When a normal As–As bond plus 2 extra H atoms near the interface of Al$_{2}$O$_{3}$ with As-terminated GaAs(001) (in the GaAs, 1.0 Å away from interface 1 with Al$_{2}$O$_{3}$, top (001) face, arsenic termination) is calculated with HISS (remark: one site in one model; one charge is only metastable; the same calculation in HSE06 missed its lab check), the energy of the +1/0 transition level relative to the valence-band edge of GaAs is -0.19 eV.